hybrid DFT (HSE06) run on ZnAg4(110) slab (C2/m), film 10.2 angstroms in thickness finished: work function = 3.97 eV